Calculated properties

According to r2SCAN, Ag2Ga2STe3 (C2) (remark: without LO-TO splitting) has a highest Γ-point phonon frequency of 313 cm-1.